First-principles data

orthorhombic CoCu3 (space group Cmmm), at the lattice parameters of CoPt3 by HISS -> calculated bandgap 0.00 eV
hexagonal Zr6PtSe2 (space group P-62m) by SevenNet-l3i5 (machine-learned potential) (remark: without LO-TO splitting) -> highest-frequency Γ mode without LO–TO splitting 226 1/cm